DFT results

| compound | space group | system | theory | remark | result |
|---|---|---|---|---|---|
| chromium hafnium zirconium nitride (Cr3Hf2ZrN6) | Amm2, #38 | - | rSCAN | - | DOS within ~0.4 eV of EF 0.279 states/eV per atom; spin polarization near EF 14.26 %; maximum local spin moment 2.866 μB |
| mercury zinc telluride (HgZn3Te4) | P3m1, #156 | - | optB88-vdW | - | formation energy from the elements -0.4 eV atom⁻¹ |
| lutetium fluoride (LuF3) | P-3m1, #164 | -1.2% axial strain in the [0001] direction | HSE06@PBE | - | theoretical minimum vertical band gap 10.13 eV |
| 2H-SiC | - | -1.5% (0001) biaxial strain | PBE | - | elastic strain energy 9.132 meV per atom; mean in-plane stress σ∥ (positive = tensile) -9.355 GPa |
| BiCsSeTe | Pmm2, #25 | - | PBE | - | formation energy from the elements -0.5 eV atom⁻¹ |
| SnBi2Te4 | Cmme | - | PBE | - | relative energy E_rel (reference: I-4m2 ordering) 0.294 meV per atom |
| CuAu-ordered GaInSb2 | - | under +5.4% shear between [110] and [001] | PBEsol | without LO-TO splitting | highest phonon wavenumber at q = 0 (without LO–TO splitting) 206 1/cm |
| gallium aluminum arsenide (GaAlAs2) | Cm, #8 | P1-ordered | PBE | - | formation energy from the elements -0.4 eV atom⁻¹ |
| magnesium chromium oxide (MgCr2O4) | Fd-3m, #227 | at a pressure of 5 GPa | r2SCAN+rVV10 | - | magnetic moment 0.9 Bohr magnetons per atom |
| hexagonal close-packed Os | - | - | PBEsol | - | lowest ω_opt(Γ) (< 0 if imaginary) 168.6 1/cm |
| calcium lead titanium oxide (CaPbTi2O6) | Pmm2, #25 | - | MACE-MPA-0 (machine-learned potential) | doubtful: it relaxed to a cell whose proportions differ from the given one's by over 8%; without LO-TO splitting | highest phonon wavenumber at q = 0 (without LO–TO splitting) 772 1/cm |
| intermetallic WMo | Pmmm, #47 | - | PBEsol | - | cell volume per atom 16 Å³/atom |